Calculated properties

Q: What does DFT-r2SCAN give for LaPt2InSi in P4/nmm?
A: The real dielectric function ε1(633 nm) is 0.76 and the imaginary part of the dielectric constant at a wavelength of 633 nm is 13.

Q: What does r²SCAN+rVV10 give for monoclinic Ba4SnTeI2 in P2/m?
A: The real dielectric function ε1(633 nm) is 6.1 and the imaginary part of the dielectric constant at a wavelength of 633 nm is 4.1.

Q: What does DFT-r2SCAN give for cubic lanthanum rhodium telluride La3Rh3Te4 in I-43d?
A: The real dielectric function ε1(633 nm) is 15 and the imaginary part of the dielectric constant at a wavelength of 633 nm is 15.

Q: What does DFT-r2SCAN give for orthorhombic strontium calcium indium germanide SrCa2In2Ge in Cmcm?
A: The real dielectric function ε1(633 nm) is 3.7 and the imaginary part of the dielectric constant at a wavelength of 633 nm is 20.

Task: estimate the DFT-r2SCAN result for YScIrCu in F-43m.
Answer: real dielectric function ε1(633 nm) -0.45 and imaginary part of the dielectric constant at a wavelength of 633 nm 12

Q: What does DFT-r2SCAN give for Sc2Pt4SnSi in Amm2?
A: The real dielectric function ε1(633 nm) is 7.6 and the imaginary part of the dielectric constant at a wavelength of 633 nm is 20.

Task: estimate the DFT-r2SCAN result for orthorhombic CaCu2Al10 intermetallic in Fmmm.
Answer: real dielectric function ε1(633 nm) -25 and imaginary part of the dielectric constant at a wavelength of 633 nm 29

Task: estimate the DFT-r2SCAN result for orthorhombic SrCd2 intermetallic in Imma.
Answer: real dielectric function ε1(633 nm) -11 and imaginary part of the dielectric constant at a wavelength of 633 nm 15

Q: What does DFT-r2SCAN give for orthorhombic RuIr2 intermetallic in Immm?
A: The real dielectric function ε1(633 nm) is -25 and the imaginary part of the dielectric constant at a wavelength of 633 nm is 43.

Task: estimate the DFT-r2SCAN result for orthorhombic Sr2PdZn2 intermetallic in Amm2.
Answer: real dielectric function ε1(633 nm) -9.6 and imaginary part of the dielectric constant at a wavelength of 633 nm 9.6

Task: estimate the DFT-r2SCAN result for Sr2IrSn8 in P4/mmm.
Answer: real dielectric function ε1(633 nm) -16 and imaginary part of the dielectric constant at a wavelength of 633 nm 26

Q: What does DFT-r2SCAN give for hexagonal LaAuAl intermetallic in P-6m2?
A: The real dielectric function ε1(633 nm) is -1.4 and the imaginary part of the dielectric constant at a wavelength of 633 nm is 13.

Q: What does DFT-r2SCAN give for monoclinic nickel aluminum antimonide Ni8Al2Sb in C2/m?
A: The real dielectric function ε1(633 nm) is -7.3 and the imaginary part of the dielectric constant at a wavelength of 633 nm is 16.

Task: estimate the DFT-r2SCAN result for tetragonal strontium silver gallium sulfide SrAg2GaS4 in I-42m.
Answer: real dielectric function ε1(633 nm) 5.1 and imaginary part of the dielectric constant at a wavelength of 633 nm 2.3

Task: estimate the DFT-r2SCAN result for tetragonal Zr6PdIn intermetallic in I4/mmm.
Answer: real dielectric function ε1(633 nm) -7.0 and imaginary part of the dielectric constant at a wavelength of 633 nm 24

Q: What does r²SCAN+rVV10 give for monoclinic yttrium iridium gold telluride Y6Ir2AuTe3 in C2/m?
A: The real dielectric function ε1(633 nm) is 3.3 and the imaginary part of the dielectric constant at a wavelength of 633 nm is 4.8.

Task: estimate the DFT-r2SCAN result for Zr5MnRu4 in P4/mmm.
Answer: real dielectric function ε1(633 nm) 4.0 and imaginary part of the dielectric constant at a wavelength of 633 nm 23

Task: estimate the DFT-r2SCAN result for tetragonal ScZrGa intermetallic in I4mm.
Answer: real dielectric function ε1(633 nm) -2.6 and imaginary part of the dielectric constant at a wavelength of 633 nm 20

Task: estimate the DFT-r2SCAN result for orthorhombic strontium silicide Sr5Si6 in Cmmm.
Answer: real dielectric function ε1(633 nm) 6.2 and imaginary part of the dielectric constant at a wavelength of 633 nm 6.3

Q: What does DFT-r2SCAN give for Ra2CeIrO6 in Fm-3m?
A: The real dielectric function ε1(633 nm) is 3.1 and the imaginary part of the dielectric constant at a wavelength of 633 nm is 3.1.

Q: What does DFT-r2SCAN give for tetragonal barium scandium oxide Ba2ScO4 in I4/mmm?
A: The real dielectric function ε1(633 nm) is 0.90 and the imaginary part of the dielectric constant at a wavelength of 633 nm is 0.52.

Q: What does DFT-r2SCAN give for SrPt3Au9 in C2/m?
A: The real dielectric function ε1(633 nm) is -3.4 and the imaginary part of the dielectric constant at a wavelength of 633 nm is 19.

Q: What does DFT-r2SCAN give for Hf2ZrPt in P4/mmm?
A: The real dielectric function ε1(633 nm) is -11 and the imaginary part of the dielectric constant at a wavelength of 633 nm is 26.

Q: What does DFT-r2SCAN give for tetragonal strontium tungsten nickel phosphide SrWNiP2 in I-4m2?
A: The real dielectric function ε1(633 nm) is 6.4 and the imaginary part of the dielectric constant at a wavelength of 633 nm is 15.

Q: What does DFT-r2SCAN give for orthorhombic Hf2TiRh5 intermetallic in Pbam?
A: The real dielectric function ε1(633 nm) is 5.1 and the imaginary part of the dielectric constant at a wavelength of 633 nm is 23.

Task: estimate the DFT-r2SCAN result for monoclinic SrRhSn intermetallic in C2/m.
Answer: real dielectric function ε1(633 nm) -4.2 and imaginary part of the dielectric constant at a wavelength of 633 nm 17

Q: What does DFT-r2SCAN give for orthorhombic Sr2MgPd2Al intermetallic in Ibam?
A: The real dielectric function ε1(633 nm) is -10 and the imaginary part of the dielectric constant at a wavelength of 633 nm is 10.

Task: estimate the DFT-r2SCAN result for monoclinic La4RhSn intermetallic in C2/c.
Answer: real dielectric function ε1(633 nm) -1.1 and imaginary part of the dielectric constant at a wavelength of 633 nm 22

Q: What does DFT-r2SCAN give for tetragonal nickel zirconium nitride NiZr2N2 in I4/mmm?
A: The real dielectric function ε1(633 nm) is 4.5 and the imaginary part of the dielectric constant at a wavelength of 633 nm is 10.

Task: estimate the r²SCAN+rVV10 result for rhombohedral Ag4Bi3GeTe8 in R-3m.
Answer: real dielectric function ε1(633 nm) 23 and imaginary part of the dielectric constant at a wavelength of 633 nm 62

Task: estimate the DFT-r2SCAN result for tetragonal calcium manganese nickel arsenide CaMnNiAs2 in I-4m2.
Answer: real dielectric function ε1(633 nm) 1.9 and imaginary part of the dielectric constant at a wavelength of 633 nm 12

Q: What does DFT-r2SCAN give for hexagonal Y3GeN2 in P63/mmc?
A: The real dielectric function ε1(633 nm) is -2.6 and the imaginary part of the dielectric constant at a wavelength of 633 nm is 12.